First-principles data

r²SCAN+U predicts that SrLaAlTiO6 (R3) has a volume of 11.4 Å³ per atom.
r2SCAN meta-GGA predicts that the iron titanium nitride FeTiN2 (R-3m) has a shear modulus of 145 GPa and a Young's modulus of 366 GPa.
r2SCAN meta-GGA predicts that the titanium aluminum carbide Ti3Al2C2 (R-3m) has a magnetic moment of 0.00 μB per atom.
r2SCAN meta-GGA predicts that the sodium strontium manganese oxide NaSr3Mn4O12 (P-3m1) has a largest atomic moment of 2.30 μB, a magnetisation of 0.00 T, a size of the spin polarisation at Fermi level of 0.00 % and a lead of parallel spins over the best other order of -92 meV per magnetic atom.